Simulation summary

| Formula | Space group | System | Functional | Remark | Result |
|---|---|---|---|---|---|
| ZrTiO₄ (zirconium titanium oxide) | Pmmm | uniaxial strain ∥ [010]: +1.2% | rSCAN | - | harmonic average of the effective mass of holes over crystal directions 2.370 m₀ |
| Cu₂SrSiSe₄ | I222 | - | r²SCAN | - | median of the energy distribution of optical transitions 5.338 eV |
| intermetallic Co₂PtNi₂Al₅ | P4mm | ordered, space group P4mm, 9% unlike pairs | mBEEF | - | density of states within about 0.4 eV of the Fermi energy 0.441 states/eV per atom |
| intermetallic Ti₅Nb₄Al | P4/mmm | - | PET-OMAD-S (machine-learned potential) | - | incompressibility 115 GPa |
| intermetallic Y₂CrRu₂ | Immm | - | r²SCAN | - | θD from elastic constants 277.7 K |
| SrTaO3 | Pm-3m | on the lattice of SrVO3 | r2SCAN+rVV10 | - | calculated VBM–CBM gap 0.00 eV |
| Pu₄BiSb₃ (plutonium bismuth antimonide) | Pm3̄m | - | PET-OMat-S (machine-learned potential) | - | incompressibility 49 GPa |
| InGaSSe | Pmn21 | +1% biaxial strain in the (001) plane | GLLB-SC | - | harmonic average of the effective mass of holes over crystal directions 0.832 m₀ |
| Pb₄CrS₂Te₃ | I4mm | - | HSE06 | - | magnetic moment 0.40 μ_B/atom |
| SnTe₃ (tin telluride) | P4/mmm | - | r²SCAN | - | incompressibility 49 GPa |
| TiRh4Zn2Ge | P4/mmm | -2% biaxial strain in the (001) plane | MGGAC | - | density of states within about 0.2 eV of the Fermi energy 0.228 states/eV per atom |
| intermetallic Co₃Pt₂Fe₃ | R3̄m | - | EAM (force field) | - | incompressibility 248 GPa |
| Ba₃ScRu₂O₉ (barium scandium ruthenium oxide) | P3̄m1 | - | r²SCAN | - | volume per atom 13.3 Å³/atom |
| Rb2CdGeTe4 | I-42m | - | evGW0@PBEsol | - | calculated minimum direct band gap 2.150 eV |
| intermetallic Ti₄MoPt₃ | P4/mmm | - | EAM (force field) | doubtful: it relaxed to a cell whose proportions differ from the given one's by over 8% | incompressibility 170 GPa |
| HgCd₃S₂Se₂ | R3m | - | PET-OMat-S (machine-learned potential) | - | G_VRH 15.77 GPa; Young's modulus E in the Hill approximation 42.58 GPa; elastic stiffness coefficient c11 73.48 GPa; elastic stiffness coefficient c12 36.29 GPa; elastic stiffness coefficient c13 32.10 GPa; elastic stiffness coefficient c33 79.12 GPa |